With RPBE on rescaled r2SCAN geometries, we obtain for Ar interstitial migration in titanium disilicide (space group Cmcm) (via a kick-out step in which Ar replaces a lattice Si atom) (remark: not checked against measurements; the lowest interstitial has a host atom off its site, which may take a high barrier to reach; the small cell strains the interstitial, raising its energy; the small cell strains the saddle, raising its energy; one hop wasn't confirmed by a DFT saddle, so a barrier may be higher; a lower path may have been missed; reaching this path from the most stable site may cost more) a 3D migration energy barrier E_m without zero-point correction of 1.88 eV and a ZPE-corrected 3D migration barrier (ZPE from r2SCAN) of 1.88 eV.